First-principles data

## clean (111) surface of copper, reaction Hf(NMe2)4 → Hf(NMe2)3* + NMe2* (Hf(NMe2)4 = tetrakis(dimethylamido)hafnium) at a full inhibitor layer of ethanethiol (bound by EtSH → C2H5S* + ½ H2; 6.1 per nm²), less one molecule per cell,, surface cell area 1.48 nm²
rev-vdW-DF2//r2SCAN+rVV10 results
remark: not checked against measurements; from a constrained structure, not a true saddle
transition-state energy relative to the separated reactants: 2.10 eV
barrier height measured from the adsorbed state: 2.73 eV

## Ba-substituted Pbca ZrO2 (antipolar orthorhombic), Ba/(all cations) = 3.12%, compensating O vacancy site fraction = 1.56%, coherent with the (111) plane of the polar phase at -3% biaxial strain, in its own most stable orientation, one SQS supercell (Zr31BaO63)
HSE06 on r2SCAN+rVV10 geometries results
remark: not checked against measurements
computed bandgap (counting any defect levels): 5.3 eV

## interstitial O in amorphous In-Zn-O with an In/Zn atomic ratio of 1/2, at a site where it rests at charge 0 as a peroxide ion, with O bonded to In at 2.18 Å, In at 2.23 Å, In at 2.32 Å, and O bonded to Zn at 2.02 Å, Zn at 2.05 Å, Zn at 2.27 Å
DD-PBE0 results
remark: a learned potential made the glass; not checked against measurements, and a related check on crystals missed; a single hole may be bound too weakly; one site in one model; includes a lasting rearrangement of the glass; a lower form of another sort isn't counted
(-/0) thermodynamic transition level below the conduction band edge: 0.28 eV
(2-/-) thermodynamic transition level below the conduction band edge: 1.42 eV
(-/0) thermodynamic transition level above the valence band edge: 2.33 eV
(2-/-) thermodynamic transition level above the valence band edge: 1.19 eV

## the aqueous reaction HCl + Al(OH)2(OAlF(OH)(H2O))(H2O) → AlFCl(OH)(H2O) + Al(OH)3(H2O), undissociated molecules at 1 mol/L in pure water, no explicit solvent
LC-ωPBE-D3(BJ)/SMD//B3LYP-D4 results
remark: checked against only a few measurements
free-energy change ΔG from reactants to products at 25 °C: 4.1 kJ mol⁻¹

## SiOCH model surface of methylated a-SiO2 (2.8 Si-CH3/nm², 1.4 OH/nm²), bis(2,4-dimethylpentadienyl)ruthenium adsorbed on a full inhibitor layer of acetic acid (bound by AcOH + OH* → C2H3O2* + H2O; 0.7 per nm²), surface cell area 1.45 nm²
rev-vdW-DF2//r2SCAN+rVV10 results
remark: not checked against measurements; one patch of a glass that a learned potential made; the slab may have a lower form
adsorption energy for molecular (undissociated) adsorption, negative if favorable: -0.57 eV

## solid Zr(C16H34N2O2)(OiPr)2 (C16H34N2O2 has SMILES CN(CCN(C)CC([O-])C(C)(C)C)CC([O-])C(C)(C)C), molecular crystal, space group P-1, Z = 2 in the primitive cell, hypothetical structure based on the Ti analogue
r2SCAN-D4//rev-vdW-DF2 results
remark: the same calculation in rev-vdW-DF2 missed its lab check on differences between like compounds
static-lattice sublimation energy: 118.8 kJ mol⁻¹
ΔH_subl at 298 K (est., static energy less 2RT): 113.9 kJ mol⁻¹
D4 dispersion correction to the static sublimation energy: 86.5 kJ mol⁻¹

## isolated neutral Mo–Os diatomic system, pair energy minus the sum of the isolated-atom energies, lowest state found
scalar-relativistic MP2 results
remark: not checked against measurements; lacks spin-orbit coupling, which matters here; less sure, as one determinant describes the pair poorly
V(r = 1.1 Å): 132.4 eV

## dissociative ionization of gaseous Zr(SiCl3)Cl3 to ZrCl3⁺ + SiCl3 + 2e⁻ by electron impact
B2GP-PLYP-D3(BJ)//ωB97X-D3(BJ) results
remark: not checked against measurements
thermochemical threshold Eth(0 K): 10.41 eV